{"compound": "SnPd5Hf", "space_group": "P4/mmm, No. 123", "method": "DFT-r2SCAN", "imaginary dielectric function ε_2 (interband only) at 0.5 eV": 4.1, "imaginary dielectric function ε_2 (interband only) at 0.75 eV": 21, "imaginary dielectric function ε_2 (interband only) at 1 eV": 28, "imaginary dielectric function ε_2 (interband only) at 1.25 eV": 22, "imaginary dielectric function ε_2 (interband only) at 1.5 eV": 28, "imaginary dielectric function ε_2 (interband only) at 2 eV": 41}
{"compound": "AgNb5", "space_group": "Cmmm, No. 65", "method": "DFT-r2SCAN", "imaginary dielectric function ε_2 (interband only) at 0.5 eV": 100, "imaginary dielectric function ε_2 (interband only) at 0.75 eV": 74, "imaginary dielectric function ε_2 (interband only) at 1 eV": 63, "imaginary dielectric function ε_2 (interband only) at 1.25 eV": 49, "imaginary dielectric function ε_2 (interband only) at 1.5 eV": 39, "imaginary dielectric function ε_2 (interband only) at 2 eV": 28}
{"compound": "Au2PdGa", "space_group": "Fmmm", "method": "DFT-r2SCAN", "imaginary dielectric function ε_2 (interband only) at 3 eV": 10, "imaginary dielectric function ε_2 (interband only) at 5 eV": 6.6}
{"compound": "Al2PdZr", "space_group": "P4/mmm, No. 123", "method": "DFT-r2SCAN", "imaginary dielectric function ε_2 (interband only) at 0.5 eV": 33, "imaginary dielectric function ε_2 (interband only) at 0.75 eV": 33, "imaginary dielectric function ε_2 (interband only) at 1 eV": 31, "imaginary dielectric function ε_2 (interband only) at 1.25 eV": 27, "imaginary dielectric function ε_2 (interband only) at 1.5 eV": 26, "imaginary dielectric function ε_2 (interband only) at 2 eV": 16}
{"compound": "Zn2PtSr", "space_group": "Pnma, No. 62", "method": "DFT-r2SCAN", "imaginary dielectric function ε_2 (interband only) at 3 eV": 11, "imaginary dielectric function ε_2 (interband only) at 5 eV": 4.9}
{"compound": "TaHfY2N4", "space_group": "P2/m, No. 10", "method": "DFT-r2SCAN", "imaginary dielectric function ε_2 (interband only) at 0.5 eV": 46, "imaginary dielectric function ε_2 (interband only) at 0.75 eV": 64, "imaginary dielectric function ε_2 (interband only) at 1 eV": 25, "imaginary dielectric function ε_2 (interband only) at 1.25 eV": 11, "imaginary dielectric function ε_2 (interband only) at 1.5 eV": 6.8, "imaginary dielectric function ε_2 (interband only) at 2 eV": 3.1}
{"compound": "Zr4C2As", "space_group": "Cmcm, No. 63", "method": "DFT-r2SCAN", "imaginary dielectric function ε_2 (interband only) at 3 eV": 13, "imaginary dielectric function ε_2 (interband only) at 5 eV": 9.3}
{"compound": "Cu2Y2La", "space_group": "P4/mbm, No. 127", "method": "DFT-r2SCAN", "imaginary dielectric function ε_2 (interband only) at 3 eV": 7.8, "imaginary dielectric function ε_2 (interband only) at 5 eV": 6.0}
{"compound": "Pt3TaCa2Si4", "space_group": "P-4m2, No. 115", "method": "DFT-r2SCAN", "imaginary dielectric function ε_2 (interband only) at 0.5 eV": 45, "imaginary dielectric function ε_2 (interband only) at 0.75 eV": 34, "imaginary dielectric function ε_2 (interband only) at 1 eV": 25, "imaginary dielectric function ε_2 (interband only) at 1.25 eV": 28, "imaginary dielectric function ε_2 (interband only) at 1.5 eV": 20, "imaginary dielectric function ε_2 (interband only) at 2 eV": 18}
{"compound": "SnPt7Sb2", "space_group": "I4/mmm, No. 139", "method": "DFT-r2SCAN", "imaginary dielectric function ε_2 (interband only) at 0.5 eV": 55, "imaginary dielectric function ε_2 (interband only) at 0.75 eV": 74, "imaginary dielectric function ε_2 (interband only) at 1 eV": 64, "imaginary dielectric function ε_2 (interband only) at 1.25 eV": 49, "imaginary dielectric function ε_2 (interband only) at 1.5 eV": 38, "imaginary dielectric function ε_2 (interband only) at 2 eV": 21}
{"compound": "Ga2ZnLa4", "space_group": "R-3m, No. 166", "method": "DFT-r2SCAN", "imaginary dielectric function ε_2 (interband only) at 0.5 eV": 61, "imaginary dielectric function ε_2 (interband only) at 0.75 eV": 37, "imaginary dielectric function ε_2 (interband only) at 1 eV": 35, "imaginary dielectric function ε_2 (interband only) at 1.25 eV": 41, "imaginary dielectric function ε_2 (interband only) at 1.5 eV": 26, "imaginary dielectric function ε_2 (interband only) at 2 eV": 18}
{"compound": "GaRhNiMn", "space_group": "F-43m, No. 216", "method": "DFT-r2SCAN", "imaginary dielectric function ε_2 (interband only) at 3 eV": 11, "imaginary dielectric function ε_2 (interband only) at 5 eV": 8.1}